Formula & Space group & Functional & Calculated least direct gap [eV] & Calculated band gap with spin-orbit coupling [eV] \\
\hline
cesium aluminum titanium oxide (CsAlTiO$_4$) & No. 44 & HSE06 & 5.86 & 5.81 \\
Zr$_4$O$_5$N$_2$ & No. 8 & HSE06 & 3.46 & 3.46 \\